1. GaLuIn2O6 (R3): PBE0 (remark: doubtful: it includes the strain energy of another functional's geometry) excess enthalpy over a mechanical mixture of R3 GaIn$_{3}$O$_{6}$ and R3 GaLu$_{3}$O$_{6}$ 4.562 meV per atom